We ran r2SCAN on Zn substituting for Cd in CdHgS2 (P-4m2) (1 in 8) and found that its calculated largest energy gap near the Fermi level is 0.642 eV and its calculated highest occupied to lowest unoccupied eigenvalue gap is 0.642 eV.
When a Ge atom occupying a Ga lattice site (site 3 of 3) in ordered Al0.5Ga0.5As (Cm) (site fraction 1/9) is calculated with r2SCAN+rVV10, the calculated largest energy gap near the Fermi level is 0.701 eV and the calculated highest occupied to lowest unoccupied eigenvalue gap is 0.000 eV.
We ran HSE06@PBE on ordered In0.75Al0.25N (P3m1) and found that its calculated largest energy gap near the Fermi level is 1.253 eV and its calculated highest occupied to lowest unoccupied eigenvalue gap is 1.253 eV.
When neutral interstitial H in SZn (P42/mnm) (cell size N_atoms = 32) is calculated with PBEsol, the calculated largest energy gap near the Fermi level is 1.284 eV and the calculated highest occupied to lowest unoccupied eigenvalue gap is 0.314 eV. In the lab, undoped SZn (cubic, F-43m) shows a band gap of 3.8 eV (single crystal).
When Cl substituting for O in delafossite CuInO2 (R-3m) (1 in 14) is calculated with PBE+D3(BJ), the calculated largest energy gap near the Fermi level is 0.270 eV and the calculated highest occupied to lowest unoccupied eigenvalue gap is 0.000 eV.
We ran HSE06 on Hf3GeO8 (P-43m) and found that its calculated largest energy gap near the Fermi level is 5.951 eV and its calculated highest occupied to lowest unoccupied eigenvalue gap is 5.951 eV.
We ran PBEsol on AlAs6Ga5 (Pm) and found that its calculated largest energy gap near the Fermi level is 0.574 eV and its calculated highest occupied to lowest unoccupied eigenvalue gap is 0.574 eV.
We ran PBEsol on Mg2O6SiTi (Cm) and found that its calculated largest energy gap near the Fermi level is 1.990 eV and its calculated highest occupied to lowest unoccupied eigenvalue gap is 1.990 eV.
We ran PBE0 on a neutral O vacancy (next to 1 Ge, 1 Hf and 1 Ti) in HfTiGe2O8 (Immm) (36-atom cell) and found that its calculated largest energy gap near the Fermi level is 3.254 eV and its calculated highest occupied to lowest unoccupied eigenvalue gap is 3.254 eV.
We ran PBE+D3(BJ) on Ga3PAs2 (P3m1) (under +0.5% of biaxial strain in the (0001) plane ({111} on the underlying cubic axes)) and found that its calculated largest energy gap near the Fermi level is 0.557 eV and its calculated highest occupied to lowest unoccupied eigenvalue gap is 0.557 eV.
We ran PBE on a neutral vacancy on the Ge sublattice (site 2 of 2) in ordered Hf0.5Zr0.5GeO4 (I-4) (cell size N_atoms = 24) and found that its calculated largest energy gap near the Fermi level is 3.223 eV and its calculated highest occupied to lowest unoccupied eigenvalue gap is 0.434 eV.
When a two-dimensional (2D) nanosheet of HSi3 is calculated with RPBE, the calculated largest energy gap near the Fermi level is 0.933 eV and the calculated highest occupied to lowest unoccupied eigenvalue gap is 0.933 eV.
When P substituting for Se in Sb4SeS5 (P21/m) (1 in 4) is calculated with PBEsol, the calculated largest energy gap near the Fermi level is 0.869 eV and the calculated highest occupied to lowest unoccupied eigenvalue gap is 0.000 eV.
We ran SCAN on ordered W0.75Mo0.25S1.75Se0.25 (P3m1) and found that its calculated largest energy gap near the Fermi level is 0.892 eV and its calculated highest occupied to lowest unoccupied eigenvalue gap is 0.892 eV.
When a C atom occupying a Ge lattice site (site 4 of 4) in ordered GeS0.5Te0.5 (Cm) (site fraction 1/16) is calculated with HSE06@PBE, the calculated largest energy gap near the Fermi level is 0.603 eV and the calculated highest occupied to lowest unoccupied eigenvalue gap is 0.603 eV.
We ran MS2 on a neutral Ge interstitial in GeSi15 (Cm) (48-atom cell) and found that its calculated largest energy gap near the Fermi level is 0.480 eV and its calculated highest occupied to lowest unoccupied eigenvalue gap is 0.000 eV.